* orthorhombic PtRh5TaTi in Pmm2: PBEsol formation energy from the elements -0.70 eV/atom
* InGeP in P3m1: OFR2 (remark: doubtful: it includes the strain energy of another functional's geometry) formation energy from the elements -0.18 eV/atom
* cubic SnAuCd in F-43m: RPA@r2SCAN formation energy from the elements -0.16 eV/atom
* tetragonal RuNb3 in P4/mmm: MACE-MPA-0 (machine-learned potential) formation energy from the elements -0.21 eV/atom
* monoclinic WZnSe4 in P2/c: LDA (remark: doubtful: it includes the strain energy of another functional's geometry) formation energy from the elements -0.20 eV/atom
* MgTa2B6 in P6/mmm: RPA@r2SCAN formation energy from the elements -0.59 eV/atom
* C12H10Br2CdN2O4 in P-1: rVV10 formation energy from the elements -0.45 eV/atom
* CrIr2Sn in Fm-3m: MACE-MPA-0 (machine-learned potential) formation energy from the elements -0.01 eV/atom
* rhombohedral AuPrO3 in R-3c: r²SCAN formation energy from the elements -1.78 eV/atom
* orthorhombic ordered Ba3Hf0.5Zr1.5O7 in Amm2: WC (remark: doubtful: it includes the strain energy of another functional's geometry) formation energy from the elements -3.44 eV/atom
* SnIn2Se2Te2 in I-4m2: PBEsol formation energy from the elements -0.25 eV/atom
* monoclinic AlNi3WMo2Ge2 in Pm: r2SCAN+rVV10 (remark: doubtful: it includes the strain energy of another functional's geometry) formation energy from the elements -0.10 eV/atom
* rhombohedral BiFe2CaO6 in R3, spin-polarized, FM: MS-B86bl (remark: doubtful: it includes the strain energy of another functional's geometry) formation energy from the elements -1.47 eV/atom
* rhombohedral NbS2H in R3m: rMS-RPBEl (remark: doubtful: it includes the strain energy of another functional's geometry) formation energy from the elements -0.75 eV/atom
* rhombohedral Cu3LiNa2C6 in R32: PBEsol formation energy from the elements 0.44 eV/atom
* cubic barium indium niobate in Fm-3m: HSE06 formation energy from the elements -2.76 eV/atom